{"formula": "farringtonite Mg3(PO4)2", "sg": "P21/c", "case": "(031) surface", "xc": "r2SCAN meta-GGA", "surface energy per unit area [J/m^2]": 0.97}
{"formula": "Ag2ZnGeSe4", "sg": "I-4", "xc": "HSE06+D3", "calculated smallest direct band-gap energy Eg,dir [eV]": 1.38, "calculated band gap in the presence of spin-orbit coupling [eV]": 1.32, "mass density [g/cm³]": 5.81, "ΔE vs. competing phases [meV/atom]": 1}
{"formula": "SnZnCu2Se2S2 (001) surface", "sg": "Fmm2, No. 42", "xc": "r2SCAN meta-GGA", "surface energy per unit area [J/m^2]": 0.37}
{"formula": "Sn15MnO32 (010) surface", "sg": "Fmmm, No. 69", "xc": "r2SCAN meta-GGA", "surface energy per unit area [J/m^2]": 1.81}
{"formula": "Ca27CrO53", "sg": "I4mm, No. 107", "xc": "r2SCAN meta-GGA", "average volume per atom [Å^3/atom]": 12.6}
{"formula": "TbGa3(BO3)4", "sg": "R32", "xc": "HSE06 hybrid DFT", "remark": "without spin-orbit coupling", "electron Fermi-surface complexity factor calculated with the HSE06 hybrid functional": 1, "HSE06 conduction-band effective mass in the light-mass direction [m_e]": 0.54, "effective mass m* of electrons along the axis of largest mass from the HSE06 hybrid functional [m_e]": 0.60, "minimum same-k energy spacing from the lowest conduction band to the next near the conduction band minimum in HSE06 [eV]": 0.78, "assured Fermi surface complexity factor for electrons from HSE06": 1, "assured electron density-of-states effective mass (HSE06) [m_e]": 0.54}
{"formula": "ZnMg3Te4", "sg": "P-43m, No. 215", "xc": "r2SCAN meta-GGA", "net spin moment [μ_B/atom]": 0.00}
{"formula": "Ni2Co2MgY", "sg": "Imm2, No. 44", "xc": "GGA-PBEsol", "mass density [g/cm³]": 7.03, "ΔE vs. competing phases [meV/atom]": 21, "DOS(EF) [per eV per atom]": 0.95}